{"formula": "m-zirconia", "case": "magnesium-tantalum pair (Mg_Zr–Ta_Zr)", "xc": "HSE06", "remark": "the host may rearrange around Mg_Zr–Ta_Zr(+1)", "net spin moment (charge +1) [μB]": 0}
{"formula": "orthorhombic Hf3ZnN(130) slab", "sg": "Cmcm, orthorhombic", "case": "terminated by Zn over 3 Hf", "xc": "r2SCAN", "surface energy [J/m2]": 1.95}
{"formula": "AuCu3-type UIn3(110) slab", "case": "terminated by a half-occupied layer of In over UIn", "xc": "r2SCAN", "outer atoms move out from slab middle (In) [Å]": -0.19}
{"formula": "orthorhombic Ba2ZnS3(001) slab", "sg": "Pnma, orthorhombic", "case": "terminated by Zn over S, from the bulk band edges", "xc": "HSE06", "electron affinity [eV]": 2.92}
{"formula": "CuRhSiS4", "sg": "Imma", "case": "(110) surface, ending in half a plane of Cu over 2 S", "xc": "r2SCAN", "mean surface energy [J/m²]": 0.72, "filled surface states above valence top [eV]": 0.37, "empty surface states below conduction bottom [eV]": 0.14, "mean tensile surface stress averaged over directions [N/m]": 0.6}
{"formula": "monoclinic SrBiO3", "sg": "P2_1/c, monoclinic", "case": "Bi–Sr antisite pair, charge: 0", "xc": "r2SCAN", "energy to exchange two nearby atoms [eV]": 0.57}
{"formula": "tetragonal MnCoAl2(110) slab", "sg": "P4/mmm, tetragonal", "case": "terminated by a half-occupied layer of Al over MnCo", "xc": "r2SCAN", "moment within spheres of topmost atoms (Mn) [μB]": 3.82, "moment within spheres of topmost atoms (Co) [μB]": 0.60}
{"formula": "tetragonal Sr3GeO5", "sg": "P4/ncc, tetragonal", "case": "hydrogen at an interstitial site (H_i)", "xc": "r2SCAN with HSE06 band edges", "transition level above valence band (+1/-1) [eV]": 3.54, "transition level below conduction band (+1/-1) [eV]": 1.09}
{"formula": "titanite-type CaGe2O5", "sg": "C2/c, monoclinic", "case": "calcium vacancy (V_Ca), in the growth that favours it most", "xc": "r2SCAN with HSE06 band edges", "formation energy with Fermi level at valence band top (charge +2) [eV]": 3.87, "formation energy with Fermi level at valence band top (charge +1) [eV]": 4.05, "formation energy with Fermi level at valence band top (charge -1) [eV]": 5.23, "formation energy with Fermi level at valence band top (charge -2) [eV]": 6.83}
{"formula": "tetragonal Cu2InAlTe4", "sg": "I-42m, tetragonal", "case": "magnesium on the indium site (Mg_In)", "xc": "HSE06", "transition level above valence band (0/-1) [eV]": 0.05, "transition level below conduction band (0/-1) [eV]": 1.15}
{"formula": "monoclinic HfO2", "sg": "P21/c", "case": "Ba on Hf's site next to interstitial H", "xc": "r2SCAN", "transition level above valence band (-1/-3) [eV]": 3.51}
{"formula": "triclinic MgGe2O5", "sg": "P-1, triclinic", "case": "chlorine on the oxygen site (Cl_O), site 2i at 0.31 0.36 0.62", "xc": "r2SCAN with HSE06 band edges", "unpaired electrons (charge +1)": 0.00, "unpaired electrons (charge 0)": 1, "unpaired electrons (charge -1)": 0.00}